First-principles data

formula & space group & theory & remark & net spin moment [μB/atom] \\
\hline
Tl3Hg2Nb3O14 & R-3m & r²SCAN & - & 0.00 \\
Nb2CSe2 & P-3m1 & r2SCAN+rVV10 & - & 0.00 \\
RbSbS3 & Pca21 & r2SCAN+rVV10 & - & 0.00 \\
BiGaO3 & Pcca & r²SCAN & - & 0.00 \\
La6SiTe7 & R3 & r2SCAN+rVV10 & - & 0.00 \\
CdZnO2 & P3m1 & B3LYP & - & 0.00 \\
PbNb2S4 & R-3m & r2SCAN+rVV10 & - & 0.00 \\
Ba2HfSnS6 & P2_1/c & r2SCAN+rVV10 & - & 0.00 \\
TaMo2N & P4/nmm & r²SCAN & - & 0.00 \\
Gd3NiAlO7 & P63 & r²SCAN & the magnetic order is undecided & 0.00 \\
NH4RbCd2F6 & Pmn2_1 & r2SCAN+rVV10 & - & 0.00 \\
BeCN2 & Cmc2_1 & r2SCAN+rVV10 & - & 0.00 \\
CdP2H & P2_1/c & r²SCAN & - & 0.00 \\
BaCa(O2)2 & P4/mbm & r²SCAN & - & 0.00 \\
RhPt2Sn4 & R-3m & r²SCAN & - & 0.00 \\
HgAlPSe & Pca21 & r2SCAN+rVV10 & - & 0.00 \\